First-principles data

When Zr$_2$N$_2$Te (space group P6$_3$/mmc) is calculated with HSE, the net magnetic moment μ is 0.00 μB per atom.

When Ba2HgSi (space group Fm-3m) is calculated with r²SCAN, the enthalpy of formation is -0.49 eV per atom.

When NiNb2O6 (space group Pbcn) is calculated with Meep, on r2SCAN+U with the gap of HSE06, the WGP extinction ratio at λ = 193 nm is 34.3 dB and the transmittance of the wire-grid polarizer at 193 nm is 24 %.

When germanium monoxide (space group P2$_1$2$_1$2$_1$) is calculated with perturbation theory (r2SCAN), the ε$_{inf}$ specified in the AMSET settings is 6.4.

When Y$_4$CdMo$_3$O$_{16}$ (space group P2/c) is calculated with r²SCAN, the mean atomic volume is 12.7 Å3/atom.

We ran HSE on MgGe3Te4 (space group Cm) and found that its theoretical minimum direct band gap is 0.90 eV.

When boron arsenate (space group I$\bar{4}$) (temperature: 300) is calculated with Boltzmann equation in PET-MAD, on a structure that the potential relaxed and DFT didn't, the coherence (tunnelling) conductivity normalised to total κ$_L$ at 300 K (BTE, MLIP force constants) is 0.22 %, the proportion of heat-carrying phonon scattering due to 4-phonon interactions at 300 K (Peierls-Boltzmann equation, machine-learning force field) is 11.1 %, the phonon mean free path at 50% cumulative lattice thermal conductivity at 300 K (BTE, machine-learning potential) is 70.9 nm, the κ$_L$ along a at 300 K (MLIP, BTE) is 42.98 W/(m K), the lattice thermal conductivity along the b axis at 300 K from the Boltzmann transport equation with a machine-learning potential is 42.98 W/(m K) and the c-axis phonon thermal conductivity κ$_{ph}$ at T = 300 K (Boltzmann transport equation, MLFF) is 33.74 W/(m K).

We ran phonons alone in r2SCAN, at 300 K on Y$_3$C$_{12}$P$_2$ (space group R$\bar{3}$m) (spin-orbit: if heavy) and found that its phonon-limited electrical resistivity at 300 K (r2SCAN, including any spin-orbit correction) is 15.23 uOhm cm and its electronic mean free path ℓ at T = 300 K from r²SCAN, with any spin–orbit coupling correction included is 15.7 nm.